Computed values

[PBEsol] (11-20) NiAs-type palladium antimonide surface, film 6.1 angstroms in thickness: surface energy = 0.98 J/m2
[optB86b-vdW] guanajuatite (bismuth selenide), (100) surface plane, film 17.5 angstroms in thickness (remark: doubtful: it includes the strain energy of another functional's geometry): surface energy = 0.28 J/m2
[PBE] (110) zinc-blende ZnSe surface (F-43m), film 13.9 angstroms in thickness (remark: doubtful: it includes the strain energy of another functional's geometry): surface energy = 0.38 J/m2 [experiment: surface energy 0.6 J/m² ((110) face, fracture energy, fracture experiments)]
[PET-OMAD-S+D3(BJ) (machine-learned potential)] (110) c-boron phosphide surface, film 6.4 angstroms in thickness: surface energy = 2.68 J/m2
[PBE] (010) marcasite-type ruthenium ditelluride surface, film 9.6 angstroms in thickness (remark: doubtful: it includes the strain energy of another functional's geometry): surface energy = 0.94 J/m2
[rigid-ion Morse (force field)] (100) GeSiO₄ surface (Cmmm), film 6.1 angstroms in thickness: surface energy = 1.80 J/m2
[PBE] (110) PdNiGeSi surface (Pmm2), film 9.4 angstroms in thickness: surface energy = 0.64 J/m2
[PET-OMat-S (machine-learned potential)] (001) scheelite-type yttrium orthovanadate surface, film 11.1 angstroms in thickness: surface energy = 0.62 J/m2